DFT results

formula & space group & theory & remark & conduction-band effective mass [mₑ] \\
\hline
monoclinic S₄Te₂W₃ & Cm & r2SCAN+D3(BJ) & doubtful & 0.52 \\
trigonal AlGaSSe & P3m1 & LDA & - & 0.47 \\
Cu2SiSe3 & Cmc21 & HSE & - & 0.17 \\
monoclinic Cs₂S₄SrZn₂ & C2/m & GGA-PBEsol & - & 0.28 \\
MgSc2MnO6 & R-3 & GGA-PBEsol & doubtful & 2.46 \\
monoclinic ClCsHORb & Cm & GGA-PBEsol & - & 0.41 \\
orthorhombic AgH₄KTl₂ & Imm2 & r²SCAN & - & 0.37 \\
Zn6SiGe2O12 & P1 & r2SCAN-L & - & 0.32 \\